r2SCAN+rVV10 predicts that B2CdF10Xe (P21/c, monoclinic) has an electron effective mass m* of 3.00 m_e.

r2SCAN+rVV10 predicts that I6In5K (C2/m, monoclinic) has a ΔH_f of -0.66 eV atom⁻¹.

r2SCAN predicts that Hf5ScSi4 (P4/m, tetragonal) has a magnetic moment on the scandium atom of 0.16 μB.

r2SCAN+rVV10 predicts that BaCeAg2Br8 (P-1) has an average QTAIM atomic volume of Ag of 22.5 Å^3, an average QTAIM atomic volume of Ba of 28.9 Å^3, an average QTAIM atomic volume of Ce of 18.7 Å^3 and an average QTAIM atomic volume of Br of 37.1 Å^3.

r2SCAN predicts that V12CuGe3 (Pmmm) has a V–V nearest-neighbor distance of 2.30 Å, a V–Ge nearest-neighbor distance of 2.62 Å and a V–Cu nearest-neighbor distance of 2.63 Å.

r2SCAN+rVV10 predicts that NaPbInCl4 (P21/m) has a mean net atomic charge of Na from Bader analysis of 0.87 e, a mean net atomic charge of Pb from Bader analysis of 1.33 e, a mean net atomic charge of In from Bader analysis of 0.78 e and a mean net atomic charge of Cl from Bader analysis of -0.75 e.

r2SCAN gives Cu2Zn3Zr (P63/mmc, hexagonal) an unscreened Drude plasma energy of 4.40 eV, a smallest principal Drude plasma energy ħω_p of 3.55 eV, a position of the lowest plasmon resonance of 13.90 eV, a −ε_1/ε_2 at 633 nm of 0.42, a fraction of incident sunlight absorbed by an opaque specimen of 39 % and a VLT (10 nm film) of 30 %.

r2SCAN+U predicts that Ba2Ir3NiO12 (C2/m, monoclinic) has a cell volume per atom of 13.2 Å³ per atom.

r2SCAN predicts that Lu3O2F5 (Pnma) has a VB1–VB2 splitting of 0.00 eV.

r2SCAN predicts that Bi2O5Sn (Pnma, orthorhombic) has an electron effective mass m* of 0.78 m_e.

r2SCAN gives CaPt2Y3 (Pmc21, orthorhombic) an absorptive part of the interband relative permittivity at 3 eV of 6.1 and an absorptive part of the interband relative permittivity at 5 eV of 9.6.

r2SCAN predicts that Cs2SrCeO4 (P2/m) has a VB1–VB2 splitting of 0.21 eV.

r2SCAN predicts that AlNb6W5 (Immm, orthorhombic) has a real part of the relative permittivity at 633 nm of -4.8 and an imaginary permittivity ε″ at 633 nm of 29.

r2SCAN gives AlRu5Zr4 (P4/mmm, tetragonal) a ρλ along the worst axis of 33.2 ×10⁻¹⁶ Ω m².

r2SCAN+rVV10 predicts that Cs2Po4RbTa (I-42m, tetragonal) has a m_e* (∥ ab) of 0.81 m_e and an effective mass of electrons along the crystallographic c axis of 1.2 m_e.

r2SCAN predicts that ordered Zr0.5Ti0.5Co (Fm-3m, cubic) has an average QTAIM atomic volume of Zr of 13.6 Å^3, an average QTAIM atomic volume of Ti of 10.7 Å^3 and an average QTAIM atomic volume of Co of 17.8 Å^3.

HSE06 predicts that C21H19N3O4 (P1, triclinic) has a computed energy gap of 4.01 eV.

r2SCAN with spin–orbit coupling predicts that Fe2Ir2Ni3 (C2/m, monoclinic) has a magnetocrystalline anisotropy coefficient of 2.63 MJ/m³, an anisotropy energy E_ani of 0.28 meV per magnetic atom, an anisotropy field of 5.6 T, a magnetic hardness parameter √(K/(μ₀M_s²)) of 1.54, an upper limit of the energy product of 279 kJ/m³ and a spin magnetization of 1.18 T.

r2SCAN+rVV10 shifted to the HSE06 gap predicts that C16H15N3O2S (P-1, triclinic) has a computed absorption onset energy minus bandgap of 0.00 eV, an absorption threshold for vertical transitions at α = 10 μm⁻¹ of 2.89 eV, a direct optical absorption coefficient α at λ = 589 nm of 0.00 per μm and an ideal solar cell efficiency for a 0.5 μm thick absorber with direct absorption only of 6.2 %.

HSE06 predicts that CuIn2S4 (Imma, orthorhombic) has a max abs(m) in Cu atomic spheres of 0.51 μB and a max abs(m) in S atomic spheres of 0.14 μB.

r2SCAN gives Sc3PdZn8 (R3m) a bulk modulus K of 100 GPa.

r2SCAN predicts that InRu2Sn (P4/mmm, tetragonal) has a Sn 5s orbital occupancy per atom of 1.1, a DOS-weighted average of E − E_F over occupied Sn 5s states of -8.61 eV, a Sn 5p orbital occupancy per atom of 2.4 and a DOS-weighted average of E − E_F over occupied Sn 5p states of -4.24 eV.

HSE06 predicts that I4NbOTl (C2, monoclinic) has a computed energy gap of 0.99 eV.

r2SCAN predicts that Al3Pt4Sr2 (Cmce, orthorhombic) has an absorptive part of the interband relative permittivity at 0.5 eV of 72, an absorptive part of the interband relative permittivity at 0.75 eV of 61, an absorptive part of the interband relative permittivity at 1 eV of 47, an absorptive part of the interband relative permittivity at 1.25 eV of 28, an absorptive part of the interband relative permittivity at 1.5 eV of 21 and an absorptive part of the interband relative permittivity at 2 eV of 13.